Simulation summary

## HfZrO₄ (HZO) (P2₁), nitrogen on the oxygen site, ordered alloy structure, 2a position with a local environment of 2 Zr, 1 Hf and 1 O at distances averaging 2.21 Å, growth conditions minimizing the defect formation energy, μ − μ(element) = -1.03 eV for N and -4.13 eV for O
r2SCAN with HSE06 band edges results
remark: not checked against measurements
ΔEf(q = +4) with the Fermi energy at the VBM: -3.38 eV
ΔEf(q = +3) with the Fermi energy at the VBM: -2.49 eV
ΔEf(q = +2) with the Fermi energy at the VBM: -1.05 eV
ΔEf(q = +1) with the Fermi energy at the VBM: 0.56 eV
ΔEf(q = 0) with the Fermi energy at the VBM: 2.23 eV
ΔEf(q = -1) with the Fermi energy at the VBM: 4.42 eV